First-principles data

Ba<sub>3</sub>PaTi<sub>2</sub>O<sub>9</sub> (P-3m1) by r²SCAN -> mean Bader basin volume (Ba) 21.8 Å³, mean Bader basin volume (Pa) 14.9 Å³, mean Bader basin volume (Ti) 7.4 Å³, mean Bader basin volume (O) 13.1 Å³
BaHI<sub>2</sub> (C2/m) by r2SCAN+rVV10 -> mean Bader basin volume (Ba) 29.3 Å³, mean Bader basin volume (H) 8.1 Å³, mean Bader basin volume (I) 57.4 Å³